| crystal | symmetry | system | theory | remark | result |
|---|---|---|---|---|---|
| amorphous indium gallium zinc oxide with an atomic ratio of In:Ga:Zn = 3:2:1 | - | O atom (neighbours Ga at 1.83 Å (which has 4 O), Zn at 2.00 Å (5 O), In at 2.38 Å (6 O), In at 2.38 Å (5 O); 2.33 Å from the defect) at an O vacancy (charge +2; the missing O was bonded to 1 In, 1 Ga and 2 Zn; nearest metals Ga at 2.3 Å, Zn at 2.3 Å, Zn at 2.5 Å, In at 2.6 Å and Zn at 3.1 Å) | r²SCAN with half a core hole | such values missed their lab check; a learned potential made the glass | O K-edge absorption onset shift relative to the same atom without the defect 0.15 eV; O K-edge XANES centroid shift (same atom, with defect minus without) -0.31 eV |
| bare rutile TiO2(110) | - | reaction TiCl4 → TiCl3* + Cl* (dissociative adsorption), 1.15 nm² cell | HSE06-D3(BJ)//r²SCAN+rVV10 | not checked against measurements; sensitive to the slab's thickness | precursor-state adsorption energy before reaction (negative = bound) -1.02 eV; ΔE_rxn from the separated reactants to the product -2.21 eV; E(product, best site found) − E(separated reactants) -3.05 eV |
| (100) surface of Si₀.₅Ge₀.₅ whose dimers each carry OH on silicon and H on germanium, on alternate sides of the row | - | etch step (*Ge)2(*GeH)Si(OH) + H2O(g) → (*Ge)2Si(OH)2 + *GeH2 (H2O breaking the Si-Ge dimer bond), cleavage of the 2.46 Å bond of the Si initially coordinated by O at 1.66 Å and Ge at 2.39, 2.39 and 2.46 Å, cell area 1.22 nm² | transition-state theory on rev-vdW-DF2//r²SCAN+rVV10 | r2SCAN+rVV10 missed its lab check on barriers; one random arrangement of the alloy | log10 of the elementary-step rate per free surface site in s⁻¹ from the gas at p = 1 Torr and T = 25 °C -9.7; log10 of the elementary-step rate per free surface site in s⁻¹ from the gas at p = 1 Torr and T = 250 °C -4.6; log10 of the elementary-step rate per free surface site in s⁻¹ from the gas at p = 1 Torr and T = 600 °C -1.8; log10 of the forward rate constant (s⁻¹) at 25 °C, starting from the adsorbed reactant -7.7; log10 of the forward rate constant (s⁻¹) at 250 °C, starting from the adsorbed reactant 1.0; log10 of the forward rate constant (s⁻¹) at 600 °C, starting from the adsorbed reactant 5.6 |
| MoP | P-6m2 | Mn migration by the vacancy mechanism, on Mo's site, paired with a vacancy of Mo, rich limits set by the pure elements or spontaneous vacancies, ignoring other compounds | r2SCAN | this method missed its lab check; diffusion in real samples may be far faster | Mo-rich activation energy for diffusion via equilibrium vacancies 6.04 eV; P-rich activation energy for diffusion via equilibrium vacancies 4.63 eV |